Simulation summary

Q: What does DFT-r2SCAN give for Ta5Ru6Pd (space group Immm, no. 71)?
A: The unscreened Drude plasma energy is 2.48 eV, the smallest eigenvalue of the unscreened plasma frequency tensor is 2.10 eV, the ħω of the lowest plasmon is 16.36 eV, the solar absorptance of an opaque sample is 43 %, the light transmittance τ_v of a 10 nm layer is 12 % and the hyperbolic window width is 0.00 eV.

Q: What does DFT-r2SCAN give for BaCu2Se2 (space group Fddd)?
A: The ratio of bulk to shear moduli (K/G) is 3.21, the longitudinal wave velocity is 3.73 km s⁻¹, the v_t is 1.75 km s⁻¹, the Debye-averaged speed of sound is 1.97 km s⁻¹, the Debye temp. is 207 K and the minimum lattice contribution to the thermal conductivity is 0.50 W/m-K.